First-principles data

## bare Ru(0001) as against amorphous SiO$_{2}$ with 4.1 × 10¹⁴ OH/cm², initial uptake of bis(ethylcyclopentadienyl)ruthenium after the inhibitor 1,3-dimethylimidazol-2-ylidene (100 Pa; a full layer wherever it stays), precursor pressure of 10 Pa
transition-state theory on rev-vdW-DF2//r2SCAN+rVV10 (no better than guessing on published processes) results
remark: this method missed its lab check on sticking probabilities; first steps on ideal surfaces, not a film's selectivity; one patch of a glass that a learned potential made; the limits are for a further step that takes 1 s or no time; the slab has a lower form; this approach missed its lab check on selectivity; uptake on Ru(0001) is rough; uptake on SiO2 is rough
lower estimate of log10 of the relative uptake rate, Ru(0001) vs. SiO$_{2}$, at T = 150 °C: -11.0
upper bound of log_10(r_Ru(0001)/r_SiO$_{2}$), r = uptake rate, at 150 °C: -8.6